According to PET-MAD-S 1.6 (machine-learned potential), ScHfN (P3m1, #156) has a formation energy of -1.4 eV per atom. According to DFT-LDA, Ba2Pd6SiAs (R-3m, #166) (remark: doubtful: it includes the strain energy of another functional's geometry) has a formation energy of -0.7 eV per atom. According to PET-MAD-S 1.6 (machine-learned potential), RbHg (P-1) has a formation energy of -0.2 eV per atom. At the PET-OMat-S (machine-learned potential) level, Ta8Rh (I4/mmm) shows a formation energy of -0.2 eV per atom. According to GAM, Nb2Ir6Al3Si (I4mm) has a formation energy of -0.8 eV per atom. According to vdW-DF2, W4Te3S5 (Pm, #6) (remark: doubtful: it includes the strain energy of another functional's geometry) has a formation energy of -0.3 eV per atom. According to hybrid DFT (HSE06), Yb4Ni8Sn3Pb (P4/mmm, #123) has a formation energy of -0.1 eV per atom. At the DFT (r2SCAN) level, LaPtPdIn (P-6m2, #187) shows a formation energy of -1.0 eV per atom.